At the r2SCAN+U level, LTT La2NiO4 shows an absolute ratio of negative- to positive-Grüneisen mode contributions to thermal expansion at room temperature, calculated with r²SCAN+U of 0.00 % and an average linear thermal expansion coefficient at room temperature from r2SCAN+U in the full quasi-harmonic approximation of 9.6 ppm/°C. Experimentally, La2NiO4 (Ruddlesden-Popper) has a linear thermal expansion coefficient of 13 10⁻⁶/K (oxygen-excess (4+delta)).